{"compound": "Ag2Co5", "space_group": "I4/mmm", "method": "r2SCAN", "remark": "doubtful: it relaxed to a cell whose proportions differ from the given one's by over 8%", "transverse elastic wave velocity in the polycrystal [km/s]": 2.553, "θD from elastic constants [K]": 363.8}